{"formula": "Zn13Al2Cd9O24", "sg": "Cm", "case": "close pair", "xc": "HSE06", "remark": "doubtful: it includes the strain energy of another functional's geometry", "pair interaction energy (negative = attractive) [eV]": 0.749}